| formula | theory | distance to the closest H atom at the transition state for the easiest surface hop [Å] | perpendicular height at the transition state for the most favourable hop, referenced to the clean surface's highest atom [Å] | Bader charge at the saddle point of the lowest-barrier hop [e] | abs(μ_spin) on the adatom (Hirshfeld, easiest-hop saddle) [Bohr magnetons] |
|---|---|---|---|---|---|
| lone Cu adatom on the Ru(0001)-(1×1)-H surface with H at the fcc sites | r2SCAN+rVV10 | 1.63 | 1.00 | 0.32 | 0.00 |